PBEsol at r2SCAN's lattice run on diamond cubic Si, H_i–Pt_Si, charge -1, C1 but nearly Cs symmetry, local vibrational mode: the 3rd highest of 3, a bend or wag of H across its bond to Pt (remark: the ground state's spin is unsure) finished: harmonic vibrational frequency (64-site supercell, single k-point) = 582 cm-1